crystal	system	theory	remark	result
calcium–rhodium neutral-atom pair in isolation	lowest electronic state found	scalar-relativistic r2SCAN	-	ε_HOMO(R = 0.25 Å) -6.82 eV; ε_HOMO(R = 0.3 Å) -6.52 eV; ε_HOMO(R = 0.35 Å) -6.44 eV; ε_HOMO(R = 0.4 Å) -4.93 eV; ε_HOMO(R = 0.45 Å) -2.97 eV; ε_HOMO(R = 0.5 Å) -1.73 eV
reaction TiCpCl3* + H* → TiCl3* + CpH* on Si-terminated C54-TiSi2(111)	-	harmonic transition-state theory on rev-vdW-DF2	this method missed its lab check on barriers; the path may rise further; only an estimate, as no saddle converged	log10(k_f/s⁻¹) at 200 °C, per site at unit coverages -7.7; log10(k_f/s⁻¹) at 300 °C, per site at unit coverages -4.2; log10(k_f/s⁻¹) at 400 °C, per site at unit coverages -1.7; log10 of the reverse reaction rate per site in s⁻¹ at unit coverages and 300 °C -0.4
L21 YAg2In	r2SCAN structure	DFT-PBEsol	-	average Fermi velocity 7.55 ×10⁵ m/s
O atom adsorbed on bare TiN(100)	coverage 0.86 per nm²	rev-vdW-DF2	the same calculation in r2SCAN+rVV10 missed its lab check; a bond of the surface opens	E_ad (negative values indicate attraction to the surface) -6.14 eV; adsorption energy per half O2 molecule consumed, free O2 as reference -3.05 eV